Simulation summary

1. P substituting for Si at the TiSi(001)/Si(111) interface, 1.95×10¹⁴ per cm²: DFT (r2SCAN) (remark: the contact is strongly strained; an idealized interface; this method failed its lab check) E_seg (from bulk Si) -1.38 eV, segregation energy from bulk TiSi -0.61 eV, E(impurity in TiSi) − E(impurity in Si) -0.77 eV
2. 2D heterostructure Mo0.5W0.5Te2/WSSe: HSE06 with r2SCAN's spin-orbit shift calculated bandgap of WSSe 1.904 eV, calculated bandgap of Mo0.5W0.5Te2 1.286 eV
3. BaSn0.25Ti0.75O3/KTa0.5Sb0.5O3 on BaSn0.25Ti0.75O3(001): a dielectric-dependent hybrid with spin–orbit coupling (remark: this method failed a lab check: barrier for electrons) conduction band offset of KTa0.5Sb0.5O3 with respect to BaSn0.25Ti0.75O3 0.988 eV
4. La5Si3/Si(001) Schottky contact, with Pt segregated at the interface: r2SCAN with HSE06 band edges (remark: this method failed its lab check) electron injection barrier 0.41 eV, hole injection barrier 0.71 eV
5. NbGe2 on In2AsP(001): DFT (r2SCAN) areal energy density of the interface 1.05 J m⁻²
6. Cmc21 Si2N2O(110) covered by P6/mmm NbB2(11-20): r2SCAN+rVV10 with HSE06 band edges (remark: this method failed a lab check: a barrier's change between two metals on one substrate) electron injection barrier 3.36 eV, hole injection barrier 3.29 eV
7. largely disordered Ru3Lu on amorphous HfO2 with 2 O/nm² between them: DFT (r2SCAN) (remark: a learned potential made the glass; this method failed its lab check) effective workfunction Φ_eff 3.991 eV
8. Pm-3m ZrRh3(100)/C2/c NdB3O6(10-1) stack: r2SCAN+rVV10 d_min (film–substrate) 2.22 Å, potential step due to the interface dipole 0.90 eV